compound & symmetry & system & theory & remark & result \\
\hline
GeNbTi & P4/nmm, #129 & - & PET-OMat-S (machine-learned potential) & - & bulk modulus 153 GPa \\
Al₃CuPt₂ & P4̄m2, #115 & Ge on the Al site (Ge_Al) (next to 4 Pt), on 1 of 12 sublattice sites & HSE06 & - & density of electronic states g(E) within roughly 0.4 eV on either side of the Fermi level 0.324 states/eV per atom \\
AsFrH & C2/m, #12 & neutral vacancy on the Fr sublattice (V_Fr), 36-atom supercell, elemental reference states & PBEsol & - & formation energy E_f 1.39 eV \\
Ni₅PdSe₂Te₆ & R3m, #160 & - & r2SCAN & - & volume per atom 21.2 Å^3/atom \\
Sc₄SeTe₄ & C2/m, #12 & I on the Te site (I_Te) (5-fold site), on 1 of 12 sublattice sites & r2SCAN & - & lattice constant a 13.61 Å; lattice constant b 4.067 Å; cell length c 10.02 Å; average of the 5 shortest interatomic distances from the doping site 3.102 Å; per-atom volume change ΔV/V0 0.503 % \\
Nb4Au & C2/m & (100) surface, 6.7 Å film & HSE06 & doubtful: it includes the strain energy of another functional's geometry & surface energy 3.50 J m⁻² \\
MgNi₆Ti₅ & C2/m, #12 & neutral vacancy on the Ti sublattice (V_Ti) (site 1 of 3), 24-atom supercell, elemental reference states & PBEsol & - & formation energy E_f 0.92 eV \\
Br₄HgTl₂ & C2/m, #12 & (001) surface, 14.8 Å thick layer & HSE06 & - & valence band maximum below the vacuum level 6.40 eV \\
Ga₂S₂Te & I4₁md, #109 & Br on the Te site (Br_Te), on 1 of 6 sublattice sites & r2SCAN+D3(BJ) & - & total spin moment ms of the cell 1 Bohr magnetons; maximum site-projected spin moment 0.136 Bohr magnetons \\
CuIn₂PSe₂ & I4̄m2, #119 & - & HSE12 & - & calculated lowest direct bandgap 1.106 eV \\
Ba₂PSbSn & P2₁/m, #11 & (010) surface, 6.9 Å thick layer & r2SCAN & - & surface energy 0.48 J m⁻² \\
C₅MoSi₃Ti & P3m1, #156 & Bi on the Ti site (Bi_Ti), on 1 of 4 sublattice sites & LDA & - & density of electronic states g(E) within roughly 0.4 eV on either side of the Fermi level 0.307 states/eV per atom \\
RhSiTa & Pnma, #62 & Ti on the Ta site (Ti_Ta), on 1 of 8 sublattice sites & PBEsol & doubtful: the average over energy may be far from the value at the Fermi level itself, and can even change the other way & density of electronic states g(E) within roughly 0.4 eV on either side of the Fermi level 0.416 states/eV per atom \\
La₂MgSi₂ & P4/mbm, #127 & Ce on the La site (Ce_La), on 1 of 12 sublattice sites & r2SCAN & - & density of electronic states g(E) within roughly 0.4 eV on either side of the Fermi level 0.456 states/eV per atom; spin polarization near the Fermi level 19.42 %; total spin moment ms of the cell 0.557 Bohr magnetons; maximum site-projected spin moment 0.741 Bohr magnetons \\
BiNa₂SbTe₄ & P2/m, #10 & neutral vacancy on the Te sublattice (V_Te) (next to 2 Bi, 3 Na and 1 Sb), simulation box of 32 atoms & HSE06 & - & calculated widest DOS gap near the Fermi level EF 0.986 eV; calculated energy gap between occupied and unoccupied states 0.986 eV \\
Al₂MoO₆ & P4₂/mnm, #136 & Ta on the Mo site (Ta_Mo), on 1 of 4 sublattice sites & HSE06 & - & energy of substitution -1.51 eV \\